1. IrB (iridium monoboride) (space group Cmcm), at the lattice parameters of NiB: r2SCAN N(E) within ~0.2 eV of E_F 0.242 states/eV per atom, mean Fermi speed 6.550 10⁵ m/s, orientationally averaged unscreened plasma frequency 6.258 eV, orientationally averaged ρλ figure of merit 9.392 10⁻¹⁶ Ω m²
2. La2Rh3Ge (space group R-3m), on the lattice of Y2Rh3Ge: PBEsol N(E) within ~0.2 eV of E_F 0.495 states/eV per atom, orientationally averaged unscreened plasma frequency 4.496 eV, Drude ħω_p (ab-plane component) 3.948 eV, ħω_p,c 5.430 eV, orientationally averaged ρλ figure of merit 13.18 10⁻¹⁶ Ω m², basal-plane resistivity scaling figure of merit (ρ_0λ) 16.14 10⁻¹⁶ Ω m²
3. CrFe₄Co (space group F-43m): HSEsol N(E) within ~0.2 eV of E_F 0.675 states/eV per atom, spin polarization near the Fermi level -61.14 %, largest atomic spin magnetic moment 3.396 μB
4. ordered Mg₀.₅Zn₁.₅Pd (space group P6/mmm): WC N(E) within ~0.2 eV of E_F 0.322 states/eV per atom